Calculated properties

HSE06 + spin-orbit coupling predicts that MgGeSe2 [P-3m1] has a 900 K intrinsic carrier concentration of 1.6e+16 cm⁻³. r2SCAN + spin-orbit coupling gives In$_{2}$CaBa$_{2}$O$_{6}$ [I4/mmm] a 900 K intrinsic carrier concentration of 5.5e+15 cm⁻³. r2SCAN + spin-orbit coupling predicts that KCuO$_{2}$ (potassium cuprate(III)) [Cmcm] (remark: The undoped crystal's own electrons and holes change the coefficient by 10 μV/K or more up to 10¹⁸ per cm³ at 900 K, and the second set's often at heavier doping and lower temperature too. Those values hang on the gap, and on giving electrons and holes the same relaxation time. r2SCAN usually makes a gap too narrow. HSE06 gives these bands a gap of 2.97 eV) has a 600 K intrinsic carrier concentration of 4.6e+15 cm⁻³ and a 900 K intrinsic carrier concentration of 5.3e+17 cm⁻³. HSE06 + spin-orbit coupling gives Cu2MgSiTe3S [Cm] a 900 K intrinsic carrier concentration of 2.4e+15 cm⁻³. HSE06 + spin-orbit coupling gives GaCuTeSe [Cc] a 900 K intrinsic carrier concentration of 7.3e+15 cm⁻³. r2SCAN + spin-orbit coupling predicts that ZnCdGe$_{2}$As$_{4}$ [I-4] (remark: The undoped crystal's own electrons and holes change the coefficient by 10 μV/K or more up to 10¹⁹ per cm³ at 600 K and up to 10¹⁹ at 900 K, and the second set's often at heavier doping and lower temperature too. Those values, of which some even have their sign reversed, hang on the gap, and on giving electrons and holes the same relaxation time. r2SCAN usually makes a gap too narrow. HSE06 gives these bands a gap of 0.69 eV) has a 300 K intrinsic carrier concentration of 7.5e+15 cm⁻³, a 600 K intrinsic carrier concentration of 3.1e+17 cm⁻³ and a 900 K intrinsic carrier concentration of 1.7e+18 cm⁻³. HSE06 + spin-orbit coupling gives InSb$_{3}$S$_{6}$ [P2$_{1}$/m] a 900 K intrinsic carrier concentration of 5.3e+15 cm⁻³. HSE06 + spin-orbit coupling gives Cd3Zn2TeSe4 [Imm2] a 900 K intrinsic carrier concentration of 1.1e+16 cm⁻³. r2SCAN + spin-orbit coupling predicts that CdBiS$_{2}$Br [C2/m] has a 900 K intrinsic carrier concentration of 6e+15 cm⁻³. HSE06 + spin-orbit coupling predicts that ZnCuLaP$_{2}$ [P3m1] has a 300 K intrinsic carrier concentration of 1.3e+15 cm⁻³, a 600 K intrinsic carrier concentration of 4.7e+17 cm⁻³ and a 900 K intrinsic carrier concentration of 4.6e+18 cm⁻³. r2SCAN + spin-orbit coupling gives AgAlO$_{2}$ (silver aluminate) [Pna2$_{1}$] (remark: The undoped crystal's own electrons and holes change the coefficient by 10 μV/K or more up to 10¹⁸ per cm³ at 900 K, and the second set's often at heavier doping and lower temperature too. Those values hang on the gap, and on giving electrons and holes the same relaxation time. r2SCAN usually makes a gap too narrow. HSE06 gives these bands a gap of 2.35 eV) a 900 K intrinsic carrier concentration of 1.1e+17 cm⁻³. HSE06 + spin-orbit coupling gives Be2Si2As3P [C2] a 900 K intrinsic carrier concentration of 4.6e+15 cm⁻³. r2SCAN + spin-orbit coupling predicts that PtHfGe [Pnma] (remark: The undoped crystal's own electrons and holes change the coefficient by 10 μV/K or more up to 10²⁰ per cm³ at 300 K, up to 10²¹ at 600 K and up to 10²¹ at 900 K, and the second set's often at heavier doping and lower temperature too. Those values, of which some even have their sign reversed, hang on the overlap, and on giving electrons and holes the same relaxation time. HSE06 gives these bands no gap) has a 300 K intrinsic carrier concentration of 6.7e+19 cm⁻³, a 600 K intrinsic carrier concentration of 1.3e+20 cm⁻³ and a 900 K intrinsic carrier concentration of 2.6e+20 cm⁻³. r2SCAN + spin-orbit coupling gives CaAgSeF [P4/nmm] a 900 K intrinsic carrier concentration of 7.9e+15 cm⁻³. r2SCAN + spin-orbit coupling predicts that InS (indium monosulfide) [P6$_{3}$/mmc] has a 900 K intrinsic carrier concentration of 1e+16 cm⁻³. r2SCAN + spin-orbit coupling gives K2CuVSe4 [Fddd] (remark: The undoped crystal's own electrons and holes change the coefficient by 10 μV/K or more up to 10¹⁸ per cm³ at 900 K, and the second set's often at heavier doping and lower temperature too. Those values hang on the gap, and on giving electrons and holes the same relaxation time. r2SCAN usually makes a gap too narrow. HSE06 gives these bands a gap of 1.89 eV) a 600 K intrinsic carrier concentration of 7.3e+15 cm⁻³ and a 900 K intrinsic carrier concentration of 5.9e+17 cm⁻³.